formula & symmetry & method & result \\
\hline
CsPO3 (cesium metaphosphate) & P2_1/c & HSE06 & computed Eg (direct) 7.32 eV; computed Eg^SOC 7.30 eV \\
CuMg2BS4 & I-4 & HSE06 & computed Eg (direct) 3.26 eV \\
MoSr2O4 & Cmce & r²SCAN+U+rVV10 & computed Eg (direct) 1.30 eV \\
Al2SeS2 & Cc & HSE06 & computed Eg (direct) 3.21 eV; computed Eg^SOC 3.16 eV \\
ordered Ba0.5Sr0.5O & R-3m & r²SCANh & computed Eg (direct) 3.80 eV; density ρ 5.60 g/cm3; energy relative to the most stable decomposition products 23 meV per atom \\
LaKSe2 & R-3m & HSE06 & computed Eg (direct) 3.45 eV; computed Eg^SOC 2.88 eV \\
Mg2TiO4 (magnesium orthotitanate) & P4_122 & HSE06 & computed Eg (direct) 5.24 eV \\
Sn4CaTe5 & I4/mmm & HSE06 & computed Eg (direct) 0.53 eV; computed Eg^SOC 0.32 eV \\